{"compound": "BaNa2SnS2Se2", "space_group": "C2", "method": "DFT-LDA", "computed band gap Eg [eV]": 1.91}
{"compound": "Sc-Al-Ru compound ScAlRu2", "space_group": "Fm-3m", "method": "HSE06 hybrid DFT", "remark": "doubtful: it includes the strain energy of another functional's geometry", "ΔH_mix relative to ScRu (Pm-3m) and AlRu (Pm-3m) [meV/atom]": 58.61}
{"compound": "Cs2Ga2SeTe3", "space_group": "C2", "method": "r2SCAN meta-GGA", "remark": "doubtful: two programs disagree under PBEsol", "lattice constant a [Å]": 12.04}
{"compound": "Mn-Au compound MnAu2", "space_group": "Immm", "observed": "MnAu2 (tetragonal, I4/mmm): saturation moment per atom = 1.13 μB (in a saturating field, field-induced ferromagnetic state, fields up to 300 kOe, pulsed-field magnetization)", "method": "OFR2", "magnetization M [μB per atom]": 1.35}
{"compound": "lithium manganese tin selenide (Li2MnSnSe4)", "space_group": "I-4", "system": "+1.5% equibiaxial strain in (001)", "method": "TASK", "largest single-site spin moment (m_max) [μB]": 4.529}
{"compound": "CaEu2La3Zn3In3", "space_group": "Imm2", "method": "PET-OMat-S (machine-learned potential)", "Hill-averaged shear modulus GH [GPa]": 18.27, "aggregate Young's modulus Y (VRH) [GPa]": 47.26, "maximum phonon frequency at Γ (simulation cell) [cm-1]": 158.3, "ΔH_mix relative to CaLaZnIn (F-43m) and EuLaZnIn (F-43m) [meV/atom]": 3.690, "Poisson's ratio νH in the Hill approximation": 0.293, "polycrystalline P-wave velocity [km s⁻¹]": 3.165}
{"compound": "Ba4SbTe2Cl", "space_group": "I4/mmm", "method": "r²SCAN+D4", "remark": "doubtful", "conduction-band effective mass [m_0]": 0.39}
{"compound": "Ir-Pt-Sn compound IrPtSn4", "space_group": "P4/mmm", "method": "r²SCAN+SOC", "computed band gap Eg [eV]": 0.00}